First-principles data

| compound | system | method | remark | avg. bond-vector change (far from dopants) [angstrom] |
|---|---|---|---|---|
| unsupported 6-cation-layer slab model of the rutile (P42/mnm) TiO<sub>2</sub> (110) surface | 2×1 cell, bare, doped with 2 N for O and 1 O vacancy per 38 Å² cell, dopants in the middle layers | r2SCAN+rVV10 | not checked against measurements | 0.02 |